First-principles data

With r²SCAN+rVV10, we obtain for the reaction Ru(cymene)(chd) → Ru(cymene)* + chd (Ru(cymene)(chd) = (1,3-cyclohexadiene)(p-cymene)ruthenium) on Mo native oxide, modeled as a-MoO$_{3}$ with 4.1 OH/nm² (1.46 nm² cell) (remark: not checked against measurements; one patch of a glass that a learned potential made) an E(separated products) − E(separated reactants) of -0.80 eV. With rev-vdW-DF2//r²SCAN+rVV10, we obtain for the reaction Ru(dmbd)(CO)3 → RuC9H10O3* (in which its C bonds to the surface's O; Ru(dmbd)(CO)3 = tricarbonyl(2,3-dimethylbutadiene)ruthenium) on bare amorphous Al2O3 (1.11 nm² cell) (remark: not checked against measurements; one patch of a glass that a learned potential made) a ΔE$_{rxn}$ (separated reactants → adsorbed products) of -1.09 eV. With HSE06-D3(BJ)//r²SCAN+rVV10, we obtain for the reaction N-H* + Hf(MeCp)2Me(OMe) → N-Hf(MeCp)2Me* + MeOH (Hf(MeCp)2Me(OMe) = methoxo(methyl)bis(methylcyclopentadienyl)hafnium) on F/NH-terminated amorphous Si$_{3}$N$_{4}$ (4.3 F nm⁻², 4.3 NH nm⁻²) (1.16 nm² cell) (remark: not checked against measurements; its edge-sharing tetrahedra may be unusually reactive; one patch of a glass that a learned potential made; the slab has a lower form) a ΔE$_{rxn}$ (separated reactants → adsorbed products) of -0.79 eV, an E(separated products) − E(separated reactants) of -0.25 eV and a by-product desorption energy of 0.54 eV. With r²SCAN+rVV10, we obtain for the reaction AlMe2(OiPr) → AlMe(OiPr)* + Me* (AlMe2(OiPr) = isopropoxodimethylaluminium) at a full inhibitor layer of butanethiol (bound by BuSH → C4H9S* + ½ H2; 6.1 per nm²), less one molecule per cell, on bare W(110) (1.48 nm² cell) (remark: not checked against measurements; the inhibitors move aside, over an unknown barrier; the reference layer relaxed to a lower form) a ΔE$_{rxn}$ (separated reactants → adsorbed products) of -1.01 eV. With ωB97M-V//r²SCAN+rVV10, we obtain for the reaction O-H* + Hf(NEtMe)4 → O-Hf(NEtMe)3* + HNEtMe (Hf(NEtMe)4 = tetrakis(ethylmethylamido)hafnium) on hydroxylated α-cristobalite SiO$_{2}$(101) (4.9 single silanols/nm²) (1.63 nm² cell) (remark: not checked against measurements) a ΔE$_{rxn}$ (separated reactants → adsorbed products) of -2.68 eV, an E(separated products) − E(separated reactants) of -1.77 eV and a by-product desorption energy of 0.92 eV. With r²SCAN+rVV10, we obtain for the reaction C2H5S* → C2H4 + SH* at a full inhibitor layer of diethyl disulfide (bound by Et2S2 → 2 C2H5S*; 2.7 per nm²) on bare Cu(111) (1.48 nm² cell) (remark: this method missed its lab check on layers' densities and losses) a reaction energy ΔE, products fully separated of 1.29 eV. With rev-vdW-DF2//r²SCAN+rVV10, we obtain for the reaction F* + MoOCl4 → Cl* + MoOFCl3 on TiN(111) fully covered by F atoms sitting where the next N layer would be (0.93 nm² cell) (remark: not checked against measurements; a structure isn't fully relaxed; other bonds change too; the product isn't quite the equation's) an E(separated products) − E(separated reactants) of 3.00 eV. Calculations on the reaction Mo(PhEt)2 → Mo(PhEt)* + PhEt (Mo(PhEt)2 = bis(ethylbenzene)molybdenum) on clean a-HfO$_{2}$ surface (1.19 nm² cell) with HSE06-D3(BJ)//r²SCAN+rVV10 (remark: not checked against measurements; its electronic state is in doubt; one patch of a glass that a learned potential made) yield an E(separated products) − E(separated reactants) of -1.02 eV. With optB88-vdW//r²SCAN+rVV10, we obtain for the reaction Ru(tmm)(CO)3 → Ru(tmm)(CO)2* + CO* (Ru(tmm)(CO)3 = tricarbonyl(trimethylenemethane)ruthenium) at a full inhibitor layer of butanal (bound by butanal → C4H7O* + ½ H2; 6.1 per nm²), less one molecule per cell, on bare cobalt(0001) (1.47 nm² cell) (remark: not checked against measurements; a spectator ligand has slipped on or left its metal; the inhibitors move aside, over an unknown barrier; the reference layer relaxed to a lower form) a ΔE$_{rxn}$ (separated reactants → adsorbed products) of 0.58 eV. With ωB97M-V//r²SCAN+rVV10, we obtain for the reaction Ru(tmm)(CO)3 → RuC7H6O3* (in which the surface's O-H bond parts; Ru(tmm)(CO)3 = tricarbonyl(trimethylenemethane)ruthenium) at a full inhibitor layer of aniline (bound by aniline + OH* → C6H6N* + H2O; 3.3 per nm²) on La$_{2}$O$_{3}$(0001) (hexagonal, hydroxylated, 10.0 OH/nm²) (1.20 nm² cell) (remark: not checked against measurements; includes a rearrangement of the surface; other bonds change too; the inhibitors move aside, over an unknown barrier; the slab has a lower form; the surface has many forms, and lower ones may exist) a ΔE$_{rxn}$ (separated reactants → adsorbed products) of -0.52 eV. With rev-vdW-DF2//r²SCAN+rVV10, we obtain for the reaction [C4H9S]* + HfCl4 → Cl* + [C4H9S]HfCl3 at a full inhibitor layer of butanethiol (bound by BuSH + NH2* → C4H9S* + NH3; 3.4 per nm²) on 2×1 reconstruction of Si(100) with one NH$_{2}$ and one H coadsorbed on each dimer and NH$_{2}$ at the same end of every dimer in a row (1.18 nm² cell) (remark: not checked against measurements) a ΔE$_{rxn}$ (separated reactants → adsorbed products) of 0.00 eV. Calculations on the reaction O-[C3H9Si]* + HfCl4 → O-HfCl3* + [C3H9Si]Cl at a full inhibitor layer of (dimethylamino)trimethylsilane (bound by SiMe3(NMe2) + H* → SiC3H9* + C2H7N; 2.3 per nm²) on hydroxylated rutile SnO$_{2}$(110) surface, terminal OH density 4.7 nm⁻² and bridging OH density 4.7 nm⁻² (1.29 nm² cell) with HSE06-D3(BJ)//r²SCAN+rVV10 (remark: not checked against measurements; sensitive to the slab's thickness) yield a ΔE$_{rxn}$ (separated reactants → adsorbed products) of -0.38 eV and an E(separated products) − E(separated reactants) of -0.37 eV. With rev-vdW-DF2//r²SCAN+rVV10, we obtain for the reaction MoCl5 → MoCl5* (between the inhibitors) at a full inhibitor layer of hexanethiol (bound by HexSH → C6H13S* + ½ H2; 5.9 per nm²), less one molecule per cell, on bare Mo(110) (1.54 nm² cell) (remark: not checked against measurements; its electronic state is in doubt; the inhibitors move aside, over an unknown barrier; the reference layer relaxed to a lower form) a ΔE$_{rxn}$ (separated reactants → adsorbed products) of -3.80 eV. Calculations on the reaction Ru(chd)(CO)3 → RuC9H8O3* (in which its C bonds to the surface's O; Ru(chd)(CO)3 = tricarbonyl(1,3-cyclohexadiene)ruthenium) on amorphous-like RuO$_{2}$ layer on Ru(0001) with 3.8 surface OH per nm² (modelling Ru's native oxide) (1.57 nm² cell) with rev-vdW-DF2//r²SCAN+rVV10 (remark: not checked against measurements; its electronic state is in doubt; one patch of a glass that a learned potential made) yield a ΔE$_{rxn}$ (separated reactants → adsorbed products) of -1.17 eV. Calculations on the reaction C6H11* + H2O → C6H12O + H* at a full inhibitor layer of 3-hexyne (bound by hexyne + H* → C6H11*; 2.7 per nm²) on amorphous WO3 with 4.1 OH per nm² (a model of tungsten's native oxide) (1.46 nm² cell) with optB88-vdW//r²SCAN+rVV10 (remark: r2SCAN+rVV10 missed its lab check on layers' densities and losses; one patch of a glass that a learned potential made) yield a ΔE$_{rxn}$ (separated reactants → adsorbed products) of 0.00 eV, an E(separated products) − E(separated reactants) of 0.57 eV and a by-product desorption energy of 0.58 eV. Calculations on the reaction Ge-H* + MoF6 → Ge-MoF5* + HF on 2×1-reconstructed Ge(100) with both atoms of each dimer terminated by one H apiece (1.28 nm² cell) with optB88-vdW//r²SCAN+rVV10 (remark: not checked against measurements; the path was followed in a higher electronic state) yield a ΔE$_{rxn}$ (separated reactants → adsorbed products) of -0.51 eV and a by-product desorption energy of 0.46 eV. With r²SCAN+rVV10, we obtain for the reaction Ru(acac)3 → C15H20O6Ru* + H* (by C-H scission; Ru(acac)3 = tris(acetylacetonato)ruthenium) at a full inhibitor layer of (dimethylamino)trimethylsilane (bound by SiMe3(NMe2) → SiC5H14N* + ½ H2; 1.9 per nm²) on bare Ru(0001) (1.57 nm² cell) (remark: not checked against measurements; the inhibitors move aside, over an unknown barrier) a ΔE$_{rxn}$ (separated reactants → adsorbed products) of -0.90 eV. Calculations on the reaction Ta(NMe2)5 → Ta(NMe2)4* + NMe2* (Ta(NMe2)5 = pentakis(dimethylamido)tantalum) on bare TaN(100) (cubic, distorted) (1.54 nm² cell) with r²SCAN+rVV10 (remark: not checked against measurements; a structure isn't fully relaxed; the ideal slab's distortion is peculiar to this cell) yield a ΔE$_{rxn}$ (separated reactants → adsorbed products) of -5.32 eV. With optB88-vdW//r²SCAN+rVV10, we obtain for the reaction HfCp(NMe2)3 → Hf(NMe2)3* + C5H5* (with further changes of bonds; HfCp(NMe2)3 = (cyclopentadienyl)tris(dimethylamido)hafnium) on bare (010) surface plane of NiSi (Pnma indexing, shortest cell edge along b) (1.13 nm² cell) (remark: not checked against measurements; other bonds change too; the slab has a lower form) a ΔE$_{rxn}$ (separated reactants → adsorbed products) of -2.00 eV. With optB88-vdW//r²SCAN+rVV10, we obtain for the reaction C6H11* + H2O → C6H12O + H* at a full inhibitor layer of 3-hexyne (bound by hexyne + H* → C6H11*; 2.8 per nm²) on wurtzite CoO(0001) with 5.7 bridging OH per nm² (a model of cobalt's native oxide) (1.40 nm² cell) (remark: r2SCAN+rVV10 missed its lab check on layers' densities and losses; this method nearly closes the oxide's gap) a ΔE$_{rxn}$ (separated reactants → adsorbed products) of -0.15 eV, an E(separated products) − E(separated reactants) of 1.15 eV and a by-product desorption energy of 1.30 eV. With ωB97M-V//r²SCAN+rVV10, we obtain for the reaction O-[C3H9Si]* + Hf(NMe2)4 → O-Hf(NMe2)3* + [C3H9Si]NMe2 (Hf(NMe2)4 = tetrakis(dimethylamido)hafnium) at a full inhibitor layer of (dimethylamino)trimethylsilane (bound by SiMe3(NMe2) + H* → SiC3H9* + C2H7N; 3.3 per nm²), less one molecule per cell, on Si$_{0.5}$Ge$_{0.5}$(100) with Si-OH and Ge-H on every dimer, zigzagging between the two sides of the row (1.22 nm² cell) (remark: not checked against measurements; one random arrangement of the alloy) a ΔE$_{rxn}$ (separated reactants → adsorbed products) of 0.08 eV and an E(separated products) − E(separated reactants) of -0.30 eV.